Calculated properties

TiCoCu (space group I4mm) (+0.8% biaxial strain in the (001) plane) was studied in GGA-PBEsol, where its volume equals 12.4 Å³ per atom.
Within HISS, rhombohedral Cd₅Hg₃Se₆Te₂ (space group R3m, #160) (uniaxially strained by +0.75% along [1-100]) is found to have a volume of 30.1 Å³ per atom.